compound & case & method & remark & vertical charge transition level above the VBM of amorphous Hf$_{0.5}$Zr$_{0.5}$O$_2$ (charge 0 → -1) [eV] & relaxation energy after the vertical transition from charge 0 to -1 [eV] & vertical charge transition level above the VBM of amorphous Hf$_{0.5}$Zr$_{0.5}$O$_2$ (charge -1 → 0) [eV] & relaxation energy after the vertical transition from charge -1 to 0 [eV] & ΔQ (0/-1) [amu^½ Å] \\
\hline
O vacancy in the vicinity of the a-SiO$_2$/a-Hf$_{0.5}$Zr$_{0.5}$O$_2$ interface & 5.6 Å into the amorphous Hf0.5Zr0.5O2 from interface 1, at a site bonded to 3 Zr & HSE06 & one site in one model; the glass itself may hold the carrier; not converged with the cell's size; this method missed its lab check; includes rebonding & 5.56 & 0.92 & 3.59 & 1.04 & 15.1 \\